[rev-vdW-DF2] substitutional Nb at the Ti site 0.6 Å below the Si/Ti-terminated C54-TiSi₂(131) surface, lattice constants ordered a < b < c: signed vertical distance of Nb above the clean slab's top atoms = -0.63 angstrom, displacement Δr of Nb from its nominal lattice site = 0.02 angstrom, distance between Nb and the closest Si atom = 2.55 angstrom, distance between Nb and the closest Ti atom = 3.16 angstrom, QTAIM charge of Nb = 0.70 e, largest atomic displacement in the host lattice = 0.06 angstrom
[HISS] O vacancy decorated with 2 H atoms in the interfacial region of amorphous Al₂O₃ on monolayer MoS₂, at a depth of 1.5 Å in amorphous Al₂O₃ from interface 1 (remark: one site in one model; the defect moves or rebonds away from this site; not checked against measurements): energy released on binding 2 free H atoms at constant charge 0 = 5.96 eV
[harmonic transition-state theory on r²SCAN+rVV10//rev-vdW-DF2] the reaction Ni(tmeda)Cl2* → Ni(tmeda)Cl* + Cl* on Ni/Si-terminated NiSi(111) precovered with 2.6 Si per nm², 1.54 nm² cell, tmeda: tetramethylethylenediamine (remark: the same calculation in rev-vdW-DF2 missed its lab check on clean surfaces' barriers; the surface itself rearranges; may be too fast, as any rise to the separated fragments isn't counted; may be bound too weakly, as this method favours another spin; further bonds break past the saddle): log10 of the reactive sticking coefficient at 300 °C = 0.0
[optB88-vdW//rev-vdW-DF2] *Al(C₂H₅)₃ decomposition to *Al(C₂H₅)₂ + *C₂H₅ over the Al-terminated (100) facet of RuAl already covered by 5.6 Cl adatoms per nm², slab cell with a surface area of 1.07 nm² (remark: the same calculation in rev-vdW-DF2 missed its lab check on clean surfaces' barriers; the search may have missed a lower arrangement of the layer; it binds differently on the clean surface): difference in gas-referenced transition-state energy between the covered and clean surfaces (covered − clean) = -0.72 eV
[transition-state theory with Eckart tunneling on r²SCAN-D4//ωB97X-D3(BJ)] gas-phase reaction Nb(OH)F₄ + H₂O → Nb(OH)₂F₃ + HF (remark: the same calculation in ωB97M-V missed its lab check on rates): common logarithm of the high-pressure limiting rate coefficient in cm³ molecule⁻¹ s⁻¹ at 100 °C = -14.6, common logarithm of the high-pressure limiting rate coefficient in cm³ molecule⁻¹ s⁻¹ at 200 °C = -14.1, common logarithm of the high-pressure limiting rate coefficient in cm³ molecule⁻¹ s⁻¹ at 300 °C = -13.9, common logarithm of the high-pressure limiting rate coefficient in cm³ molecule⁻¹ s⁻¹ at 400 °C = -13.8
[r²SCAN+rVV10] Ir(111) with no preadsorbed species, band of the skeletal bend at N bonded to two C and two Ir (mixed with the skeletal bend at Ir bonded to 9 Ir and N; antisymmetric Ir-N stretch of N bonded to two C and two Ir; the 2nd highest in wavenumber of 3 such; one mode per cell) at the reacting site after the step Ti(NMe2)4 → Ti(NMe2)3* + NMe2*, 1.0 nm² per periodic cell (remark: the product may have lower forms): share of the assigned vibration in the band = 52 %
[HSE06 ΔSCF on r²SCAN geometries] a-In–Ga–Zn–O with cation ratio In:Ga:Zn = 1:4:1, In atom (neighbours O at 2.10, 2.12, 2.13, 2.15, 2.18 and 2.47 Å; nearest metal Ga at 3.04 Å), pristine, quenched model 8 (remark: not checked against measurements; a learned potential made the glass): ΔEB(In 3d) with respect to the pristine-film In average = -0.24 eV
[RPBE ΔSCF on r²SCAN+rVV10 geometries] (111)-oriented CoSi₂ with a bare surface ending in the atomic planes Si, Co, Si, N atom (in C2H6N; bonded to 2 C, and to Si of the surface) of reacted Ta(NMe2)5 (split into C8H24N4Ta (on Co and Si) and C2H6N (on Si)), adsorption density 0.91 nm⁻² (remark: not checked against measurements; other products may be lower): core-level N 1s binding-energy shift (relative to N bonded to 2 C and Ta in gaseous Ta(NMe2)5, a mean over 5 such atoms, after adding the adsorbate-free surface's work function) = 0.26 eV
[r²SCAN+rVV10] parallel bilayer of Bi2SeTe2 in AbCaB CaBcA stacking, stacking order: bottom → top, anions: uppercase (remark: not checked against measurements): valence-band maximum (VBM) energy referenced to the upper vacuum level, at a fraction 0.08 of the path from Γ to K = -5.382 eV, fraction of the VBM probability density in layer 1 from the bottom = 50 %, fraction of the VBM probability density in layer 2 from the bottom = 50 %, Γ-valley conduction band edge Ec relative to the vacuum level on the upper side = -4.544 eV, layer 1 contribution to the CBM (layers counted from the bottom) = 50 %, layer 2 contribution to the CBM (layers counted from the bottom) = 50 %
[r2SCAN] Ta₂AlC (tantalum aluminum carbide) (P6₃/mmc, hexagonal), vacancy-mediated migration of Be, replacing aluminum, with an aluminum-site vacancy as its partner: magnetic moment of Be at the transition state = 0 Bohr magnetons, V_rel (saddle point) = -2.4 Å3, nearest beryllium-tantalum distance at the transition state = 2.80 angstrom, nearest beryllium-aluminum distance at the transition state = 2.98 angstrom
[HSE06-D3//r²SCAN+rVV10] CF₂ on fluorinated tetragonal (anatase) TiO₂(001) with terminal F at 4.7 nm⁻², molecularly adsorbed at 0.78 per nm² (remark: not checked against measurements; distant slab atoms move, so it may depend on the cell's size; the real surface's reconstruction is left out; at best metastable, as a reacted form is lower in r2SCAN+rVV10): Ead (negative values indicate attraction to the surface) = -1.18 eV
[ωB97M-V/SMD//B3LYP-D4] aqueous cleavage of the Si-O bond of SiH2(SiH3)-OH (a cluster model of silicon) by OH⁻, 3 additional explicit water molecules, 1 M etchant, associative mechanism (remark: this method missed its lab check): largest free energy barrier at 25 °C measured from the reactants or any preceding minimum = 50.4 kJ mol⁻¹, log10 of the per-bond transition state theory rate in s⁻¹ at 25 °C in 1 M etchant = 4.0, base-10 logarithm of the second-order rate constant per bond in L/(mol·s) from the Eyring equation at 25 °C and infinite dilution = 5.7
[r2SCAN] a-In–Ga–Zn–O with cation ratio In:Ga:Zn = 3:2:1, In atom (bonded to 5 O; to 6 O without the defect; 2.42 Å from the defect) at an O vacancy (charge 0; the missing O was bonded to 1 In, 1 Ga and 2 Zn; nearest metals Ga at 1.7 Å, Zn at 2.0 Å, In at 2.4 Å, Zn at 2.5 Å and Ga at 3.2 Å) (remark: such values missed their lab check, which had only other elements; a learned potential made the glass): C_Q (e²qQ/h) of ¹¹⁵In = -151 MHz, η (EFG) = 0.77
[LDA] wurtzite ZnO alloyed with Li and Sc at 8.33% and 8.33% of the cation sites, respectively, zero stress, single Zn₄₀Li₄Sc₄O₄₈ SQS, homogeneous polarization switching via the nonpolar h-BN-like phase (remark: not checked against measurements): energy barrier to polarisation reversal, ΔEb = 59.8 meV per formula unit, relative energy of the reversed state (initial state = 0, dopants not redistributed) = -1.5 meV per formula unit, Ps = ΔP/2 along the c axis = 80.1 μC/cm2
[r2SCAN] V at the Cu(111)/TiN(111) coincidence interface with Ti-terminated TiN, area per solute 0.66 nm², supercell with 4:3 surface cells, rotation angle 30°, in-plane strains in TiN of -2.4% and -2.4% (remark: this method missed its lab check; an idealized interface, with no sites tried inside the TiN; the conductor would break within itself first): Rice-Wang ΔW_sep per solute, solute retained on the cleaved TiN surface (< 0 embrittling) = 0.33 eV, change in work of separation per unit area, solute on the TiN fracture surface = 0.08 J m-2
[r2SCAN] 3C-GaP, Ir substitutional on Ga, total magnetic moment 1 μB for q = +1 and 0 μB for q = 0 (remark: the spin is unsure; such values missed their lab check): photoluminescence linewidth at 0 K for recombination of a conduction-band electron with the defect in charge state +1 = 0.11 eV, FWHM at 0 K of the luminescence from hole capture by a centre of charge 0 = 0.14 eV